compound & symmetry & theory & remark & ΔH$_f$ [eV/atom] \\
\hline
Fe2Ni3 & C2/m & PBEsol & - & -0.04 \\
RuCo2Ni2RhAl6 & Pmm2 & vdW-DF2 & doubtful: it includes the strain energy of another functional's geometry & -0.65 \\
PtCuAg4 & C2/m & PBEsol & - & 0.04 \\
ZrMn$_6$AlIn$_5$ & P$\bar{6}$m2 & BEEF-vdW & doubtful: it includes the strain energy of another functional's geometry & 0.06 \\
Sc$_4$AgCu & P4/mmm & PET-OMat-S (machine-learned potential) & - & -0.15 \\
CaAu$_5$Ge$_2$ & Immm & PBEsol & - & -0.28 \\
YNiIn2 & Cmcm & MACE-MPA-0 (machine-learned potential) & - & -0.45 \\
Nb$_2$RuCo$_3$ & P6$_3$/mmc & HSE06 & doubtful: it includes the strain energy of another functional's geometry & -0.06 \\
Mg$_2$Ge$_2$PSb$_3$ & C2 & PET-OMat-S (machine-learned potential) & - & -0.11 \\
AgBi$_2$F$_8$ & C2/m & r²SCAN & - & -2.20 \\
Rb$_2$MgClBr$_3$ & Immm & HSE06 & - & -1.91 \\
Y$_2$PtSi & Amm2 & r²SCAN & - & -1.14 \\